Computed values

With HSE06, we obtain for a neutral titanium vacancy defect in Zr3TiO in Pm-3m (supercell of 35 atoms) a density of states within about 0.4 eV of the Fermi level of 0.656 states/eV per atom.

Calculations on a hafnium-for-scandium substitution in Sc3Ir2Ga3 in P31m (1 in every 9 substituted) with PBEsol yield a substitution energy of 0.05 eV.

Calculations on dicobalt germanide in P4/nmm with r2SCAN yield a density of states within about 0.4 eV of the Fermi level of 0.767 states/eV per atom, a spin polarisation near the Fermi level of -47.61 % and a largest spin moment on one atom of 1.436 μB.

Calculations on a neutral Hg vacancy in SrHgO2 in R-3m (28-atom cell) with PBEsol+D3(BJ) yield a net spin moment of the cell of 2 μB and a largest spin moment on one atom of 0.873 μB.

With PBE0-1/3, we obtain for a neutral tellurium self-interstitial in ordered Hg0.5Zn0.5Te in C222 (supercell of 24 atoms) (remark: doubtful: the cell may not be fully relaxed) a computed widest gap near the Fermi level of 1.022 eV and a computed gap between filled and empty levels of 1.022 eV.

Calculations on K2Zn2ScInCl12 in C2 with HSE06 yield a mean distance from In to its 6 nearest neighbours of 2.527 Å and a mean distance from Sc to its 6 nearest neighbours of 2.497 Å.

Calculations on a neutral oxygen vacancy defect (site 1 of 3) in Sr2MnGe2O7 melilite (supercell size: 48 atoms, reference: pure elements) with r2SCAN yield a defect formation energy of 3.67 eV.

With PBEsol, we obtain for the Pd5Ag2(001) surface in C2/c (10.7 Å slab) a surface energy of 1.81 J/m².

Calculations on the HfTiTaPd(110) surface in P4mm (9.1 Å slab) with r2SCAN yield a work function of 4.15 eV.

Calculations on W2Mo2RuRhCo10 in Imm2 with WC yield a net moment of 0.07 μB per atom.

With WC, we obtain for LiNbO3-type zinc metagermanate a computed widest gap near the Fermi level of 1.788 eV and a computed gap between filled and empty levels of 1.788 eV.

Calculations on an indium-for-gallium substitution (next to 4 As) in Ga3Al3P4As2 in P-4m2 (1 in every 12 substituted) with LDA (remark: doubtful: it includes the strain energy of another functional's geometry) yield a substitution energy of 0.48 eV.

With HSE06, we obtain for a neutral fluorine vacancy defect in FeVP2O8F2 in P-1 (supercell of 28 atoms) a computed gap between filled and empty levels of 2.207 eV, a net spin moment of the cell of 11 μB and a largest spin moment on one atom of 4.305 μB.

Calculations on the ordered Cd0.6Zn0.4S0.2Se0.8(11-20) surface in R3m (8.3 Å slab) with HSE06 yield a computed band gap of 2.47 eV.

Calculations on a sheet of SnTeS4 in Pmn21 (3 layers) with TASK (remark: doubtful) yield a mean electron mass of 0.35 electron masses.

With HSE06, we obtain for Co4NiIn5 in P4/mmm a computed band gap of 0.00 eV.

With LDA, we obtain for LaYGaAl in F-43m a density of states within about 0.4 eV of the Fermi level of 0.517 states/eV per atom.

Calculations on the BiSO3F(010) surface in P21/m (3.5 Å slab) with SevenNet-l3i5 (machine-learned potential) yield a surface energy of 0.31 J/m².

Calculations on the rock-salt thorium monocarbide(001) surface in Fm-3m (5.3 Å slab) with rMS-RPBEl yield a work function of 2.40 eV.

Calculations on the (100) surface of RuCrO4 in Cmmm (12.6 Å film) with r2SCAN (remark: doubtful) yield a density of states within about 0.2 eV of the Fermi level of 0.307 states/eV per atom, a spin polarisation near the Fermi level of 60.70 % and a largest spin moment on one atom of 2.190 μB.

Calculations on a neutral magnesium vacancy defect in MgPtTe in F-43m (supercell of 24 atoms) with LDA yield a density of states within about 0.4 eV of the Fermi level of 0.187 states/eV per atom.

Calculations on the VMo2(001) surface in P21/m (14.9 Å slab) with rMS-RPBEl yield a density of states within about 0.2 eV of the Fermi level of 0.670 states/eV per atom.

With r2SCAN+rVV10, we obtain for the Mn3ReO6(010) surface in P21/c (7.8 Å slab) (remark: not the ground state; doubtful) a net moment of 1.27 μB per atom.

Calculations on ordered Ca3Mo0.5W0.5O6 in R-3 with r2SCAN yield a volume of 14.0 Å³ per atom.